crystal & symmetry & functional & atomic volume [Å³ per atom] \\
\hline
C$_{14}$H$_{10}$ClP & P2$_{1}$ & r²SCAN+rVV10 & 10.4 \\
Rb$_{2}$TiSb$_{2}$ & Ibam & r²SCAN+rVV10 & 40.0 \\